r²SCAN + T-matrix run on 4H-carborundum, manganese-on-silicon substitution (Mn_Si), +1 charge state with 2 unpaired electrons, at the Si k site of the 4H polytype (remark: not checked against measurements; the defect's scattering is probably a little low; a charged defect's resonance can depend on the cell's size; leaves out scattering by the defect's spin or reorientation) finished: f_res,min from the phonon scattering phase shifts, sharp or broad resonance = 6.5 THz
PBEsol (partly with r²SCAN force constants) + T-matrix run on alpha-Al2O3 (space group R-3c), Ge on Al's site, charge -1 (remark: not checked against measurements; the defect's scattering is probably a little low; a charged defect's resonance can depend on the cell's size) finished: f_res,min from the phonon scattering phase shifts, sharp or broad resonance = 3.9 THz